r2SCAN predicts that BeSiN₂ (P4̄m2, #115) has an E_f of -1.39 eV atom⁻¹. r2SCAN predicts that Ta₆Ni₈Be₁₅ (Fm3̄m, #225) has an E_f of -0.43 eV atom⁻¹. r²SCAN+rVV10 predicts that the BaThSbS (0001) surface (R3m, #160) has a surface energy per unit area of 0.77 J/m^2. band alignment in G0W0 (on r²SCAN's bands) predicts that the Li₂BiTaO₆ (110) surface (P2/c, #13) has an ionization energy (G0W0) of 8.60 eV and an E_vac − E_CBM (G0W0, most stable face) of 5.06 eV. r²SCAN+rVV10 gives SnSe₄ (I4̄2d, #122) a compression modulus of 17 GPa. HSE06 predicts that MgMo₃S₄ (P1, #1) has a theoretical E_g of 1.96 eV. r2SCAN predicts that the YScS₃ (130) surface (Cmcm, #63) has a surface energy per unit area of 0.69 J/m^2. r²SCAN+rVV10 gives Na2AgAs (Cmcm) an E_f of -0.45 eV atom⁻¹. r2SCAN predicts that MnCo₂Ni₂Al₅ (R3̄m, #166) has a maximum local magnetic moment of 3.24 μB, a volume magnetization μ_0M of 0.00 T, an absolute value of the spin polarization at E_F of 0.00 % and an energy by which FM order is favored over the best competing order of -16 meV per magnetic atom. r2SCAN predicts that the Li₂Zn₅TiS₈ (110) surface (P4̄, #81) has a surface energy per unit area of 0.65 J/m^2. r2SCAN predicts that ThSiSe (I4/mmm, #139) has an E_f of -1.35 eV atom⁻¹. r²SCAN+rVV10 gives CsAlTa₄Te₄ (Immm, #71) an E_f of -0.62 eV atom⁻¹. r2SCAN gives α-Hg₂Te₂O₇ an E_f of -0.83 eV atom⁻¹. r2SCAN predicts that LiAlS₂ (I4̄2d, #122) has a compression modulus of 49 GPa. r²SCAN+rVV10 predicts that the (10-1) surface of HgIn4Te2Se (P2/m) has a surface energy per unit area of 0.40 J/m^2. r2SCAN predicts that the (001) surface of Rh3Cu2Al4 (I4/mmm) has a surface energy per unit area of 1.95 J/m^2.